{"compound": "hexagonal MnCoYF7", "space_group": "P63mc, #186", "method": "r2SCAN+U", "atomic volume [Å^3/atom]": 15.8}